DFT results

orthorhombic barium iodide, (010) surface, 8.2 Å thick | GGA-PBE | mean nearest-neighbour distance: 3.438 angstrom | extent of the slab's atomic coordinates along the surface normal: 8.205 angstrom | shortest interatomic contact: 3.335 angstrom
HgZn$_2$Mg$_3$O$_6$ (C2), $\mathrm{N_{O}}$ (site 2 of 3), 1 out of 18 | GGA-PBEsol | theoretical largest energy gap near the Fermi level: 0.473 eV | theoretical electronic gap between occupied and empty levels: 0.226 eV
AlGa$_5$N$_6$ (P3m1), $\mathrm{O_{N}}$ (site 6 of 6), dopant: O, 16.7% | LDA | theoretical largest energy gap near the Fermi level: 0.736 eV | theoretical electronic gap between occupied and empty levels: 0.000 eV
Zr$_2$TiHfO$_8$ (P-1) | LAK | volume: 12.4 A^3/atom
Ga$_8$In$_2$As$_5$Sb$_5$ (P1), neutral $\mathrm{V_{As}}$ (site 5 of 5), relative to the pure elements, supercell of 40 atoms | WC (remark: doubtful: it includes the strain energy of another functional's geometry) | ΔE$_f$: 1.94 eV
BiSbI5Br, sheet | PET-OMAD-S+D3(BJ) (machine-learned potential) | enthalpy of formation: -0.67 eV/atom
NiPd (R-3m), (11-20) surface, 5.3 Å thick | MACE-MPA-0 (machine-learned potential) | specific surface energy: 1.67 J/m2
AlInSc$_2$O$_6$ (R3) | GGA-PBE | lattice parameter along the a axis: 5.285 angstrom | cell length c: 14.16 angstrom
hexagonal close-packed iridium, (10-10) surface, 7.1 Å thick | GGA-PBE | specific surface energy: 2.24 J/m2
TiHfN$_2$ (P4/mmm), $\mathrm{As_{N}}$ (next to 4 Hf and 2 Ti), dopant: As, 5% | GGA-PBEsol | lattice parameter along the a axis: 3.144 angstrom | cell length c: 4.395 angstrom | average distance from the dopant site to its 6 nearest neighbors: 2.405 angstrom | per-atom volume change ΔV/V$_0$: 3.772 %
Co3Al8 (C2/m), (100) surface, 4.0 Å film | LDA | specific surface energy: 1.72 J/m2
nickel phosphorus trisulfide (C2/m), neutral $\mathrm{V_{Ni}}$, cell size N$_{atoms}$ = 30 | rVV10 | average outward relaxation of the first-neighbor shell around the defect: 0.105 angstrom | maximum displacement of a host atom from its unrelaxed position: 0.136 angstrom
sphalerite zinc telluride, (110) surface, 6.4 Å thick | HSE06@PBE | electron affinity: 3.47 eV; vs measured: ZnTe (zincblende, F-43m): electron affinity = 3.53 eV (300 K)
Td-tantalum iridium telluride | PET-MAD-S 1.6+D3(BJ) (machine-learned potential) | volume: 26.4 A^3/atom
AlGaN$_2$ (P3m1), (11-20) surface, 6.3 Å thick | GGA-PBEsol | VBM depth below vacuum: 5.91 eV
cubic aluminum phosphide, (110) surface, 3.9 Å thick | r2SCAN+rVV10 | electron affinity: 3.66 eV